First-principles data

[r²SCAN+U and HSE06] Al2VO(BO3)2 (R32): highest polar LO phonon frequency = 1415 cm^-1
[r²SCAN+SOC] Ba2SrGa2As4 (C2/m), holes (remark: The undoped crystal's own electrons and holes change the coefficient by 10 μV/K or more up to 10¹⁹ per cm³ at 300 K, up to 10²⁰ at 600 K and up to 10²⁰ at 900 K, and the second set's often at heavier doping and lower temperature too. Those values, of which some even have their sign reversed, hang on the gap, and on giving electrons and holes the same relaxation time. r2SCAN usually makes a gap too narrow. HSE06 gives these bands a gap of 0.44 eV): Seebeck coefficient at 600 K and a carrier concentration of 1e+18 cm⁻³ = -80 μV K⁻¹, Seebeck coefficient at 600 K and a carrier concentration of 1e+19 cm⁻³ = 7 μV K⁻¹, Seebeck coefficient at 600 K and a carrier concentration of 1e+20 cm⁻³ = 200 μV K⁻¹, Seebeck coefficient at 600 K and a carrier concentration of 1e+21 cm⁻³ = 71 μV K⁻¹
[DFT (r2SCAN)] Eu3(BO3)2 (C2/c), at 600 K: lattice thermal conductivity (κ_l) along [100] = 1.5 W/(m·K), lattice thermal conductivity κ_l in the b direction = 1.5 W/(m·K), lattice thermal conductivity κ_l in the c direction = 1.4 W/(m·K)
[HSE06+SOC] CsCOF3 (P2_1/c), holes (remark: The holes are so heavy that they may hop rather than move in bands, which the calculation assumes): Seebeck coefficient at 900 K and a carrier concentration of 1e+18 cm⁻³ = 898 μV K⁻¹, Seebeck coefficient at 900 K and a carrier concentration of 1e+19 cm⁻³ = 700 μV K⁻¹, Seebeck coefficient at 900 K and a carrier concentration of 1e+20 cm⁻³ = 502 μV K⁻¹, Seebeck coefficient at 900 K and a carrier concentration of 1e+21 cm⁻³ = 303 μV K⁻¹